{"compound": "magnetite (ferrosoferric oxide)", "space_group": "Fd-3m, No. 227", "system": "-1.5% [001] uniaxial strain", "method": "HSE06", "total magnetic moment per atom [Bohr magnetons per atom]": 2.00, "observed": "unstrained Fe3O4 (inverse spinel, Fd-3m): saturation moment per atom = 0.57 μB"}
{"compound": "TaRh", "space_group": "P4/mmm, No. 123", "system": "lattice fixed to that of TaPt", "method": "HSEsol", "calculated VBM–CBM gap [eV]": 0.00, "observed": "unstrained TaRh (phase not stated): band gap = 0 eV (a metal, no gap)"}